According to r2SCAN+rVV10, Ta2PdSe4S2 (space group C2/m) has an ε2^inter(3 eV) of 12 and an ε2^inter(5 eV) of 12.

At the DFT-r2SCAN level, monoclinic Rb4MoF10 (space group Cm) shows a formation energy per atom of -2.85 eV/atom.

According to DFT-r2SCAN, rhombohedral Ag12ZnAl6 (space group R-3) has a D(EF) of 0.24 per eV per atom.

At the r2SCAN+rVV10 level, InSb3 (space group P4/nmm) shows a calculated band gap with SOC of 0.00 eV.

At the DFT-r2SCAN level, LaPt4Ga2Al (space group R-3m) shows a volume per atom of 17.8 Å³ per atom.

At the DFT-r2SCAN level, hexagonal CuAl6Si2 (space group P-62m) shows a mean atoms-in-molecules (AIM) basin volume for Cu of 26.8 Å3, a mean atoms-in-molecules (AIM) basin volume for Al of 9.5 Å3 and a mean atoms-in-molecules (AIM) basin volume for Si of 28.1 Å3.

According to DFT-r2SCAN, tetragonal MnAuAl2 (space group P4/mmm) has a L* of 79, a CIE 1976 a* coordinate of -3, a colour coordinate b* of 9 and a CIELAB chroma of 9.

At the r2SCAN+rVV10 level, trigonal BiInSnCl6 (space group P-31c) shows an EFG Vzz (Bi) of 2.47 ×10²¹ V/m², a Bi-site field-gradient asymmetry parameter of 0.00, a magnitude of the Bi quadrupole coupling constant of 25.2 MHz, a position of the highest-frequency peak in the bismuth NQR spectrum of 4.19 MHz, an EFG Vzz (In) of 0.71 ×10²¹ V/m² and an In-site field-gradient asymmetry parameter of 0.00.